Calculated properties

We ran r2SCAN with HSE06 band edges on interstitial Co in MgAl2O4 spinel (Fd-3m) (remark: a lower state may be missing; such peaks were too low in GaN) and found that its peak photon energy emitted if hole capture by the +1 charge state is radiative is 2.62 eV.